## tetragonal C2NiTh2 (#139)
PBEsol with the coupling to phonons results
linear specific heat coefficient: 4.73 mJ/(mol K²)